Computed values

Compound & System & Theory & Remark & Result \\
\hline
bare tetragonal SrTiO3(001), TiO2-ended & ordered monolayer of C6H6O (R-OH → RO* + H*, R = phenyl, H* on a surface anion) & r2SCAN+rVV10 on rev-vdW-DF2 geometries & this kind of calculation missed its lab check & packing density with the lowest energy per molecule (out of 2.2, 3.3 and 4.95) 2.20 molecules/nm² \\
clean silver (111) surface & ordered monolayer of the alcohol C8H18O (R-OH → RO* + ½ H2, R = octyl) & r2SCAN+rVV10 on rev-vdW-DF2 geometries & this kind of calculation missed its lab check & packing density with the lowest energy per molecule (out of 3.97, 4.63 and 5.56) 4.63 molecules/nm² \\
unpassivated (10$\bar{1}$0) face of wurtzite ZnO & ordered monolayer of the phosphonic acid C11H25O4P (R-PO(OH)2 → RPO3H* + H*, R = 11-hydroxyundecyl, H* on a surface anion) & rev-vdW-DF2 & this kind of calculation missed its lab check; at one density or more, a proton has passed between the heads, so the equation gives their average form; at one density or more, protons moved, so the layer isn't quite the equation's product & packing density with the lowest energy per molecule (out of 2.39, 2.98 and 3.98) 2.98 molecules/nm² \\
clean GaN(10$\bar{1}$0) surface & ordered monolayer of the phosphonic acid C6H6F9O3P (R-PO(OH)2 → RPO3H* + H*, R = 1H,1H,2H,2H-perfluorohexyl, H* on a surface anion) & BEEF-vdW on rev-vdW-DF2 geometries & this kind of calculation missed its lab check; at one density or more, protons moved, so the layer isn't quite the equation's product & packing density with the lowest energy per molecule (out of 2.03, 2.43 and 3.04) 3.04 molecules/nm² \\